Computed values

| Compound | Space group | Theory | Result |
|---|---|---|---|
| MnFeCo3Si | P3m1 | r2SCAN meta-GGA | energy of formation -0.37 eV per atom |
| Rb3TaO4 | P2_13 | r2SCAN meta-GGA | density 4.75 g/cm³; energy above competing phases 16 meV/atom; cohesive energy 5.10 eV/atom |
| Ru2O5 | P4_2/mnm | a learned potential, on slabs that it relaxed and DFT didn't | mean surface energy of the equilibrium shape, from slabs that a learned potential relaxed and DFT didn't 0.74 J/m²; share of the equilibrium shape on its main form of face, from slabs that a learned potential relaxed and DFT didn't 69 %; flatness of the equilibrium shape, from slabs that a learned potential relaxed and DFT didn't 1; elongation of the equilibrium shape, from slabs that a learned potential relaxed and DFT didn't 2.11; sphericity of the equilibrium shape, from slabs that a learned potential relaxed and DFT didn't 0.83 |
| Bi5Te4Se2Cl2 | R-3m | r2SCAN+rVV10 | density 7.02 g/cm³; energy above competing phases 49 meV/atom; cohesive energy 2.84 eV/atom; states at Fermi level 0.25 per eV per atom |